Computed values

At the HSE06+rVV10 on r2SCAN+rVV10 geometries level, one Sn atom on free-standing single-layer h-BN with an SW (55-77) defect (relaxed adsorption geometry, approach from above, periodic sheet of 72 atoms) (remark: the atom heals the defect) shows a HOMO energy referenced to vacuum at the atom-bearing face of -5.67 eV and a LUMO energy relative to the vacuum level on the atom's side of -2.38 eV.

At the r2SCAN+rVV10 level, Ti on pristine free-standing 1L h-BN (single atom) (as adsorbed, periodic sheet model with 72 atoms) shows a HOMO energy referenced to vacuum at the atom-bearing face of -3.23 eV and a LUMO energy relative to the vacuum level on the atom's side of -1.79 eV.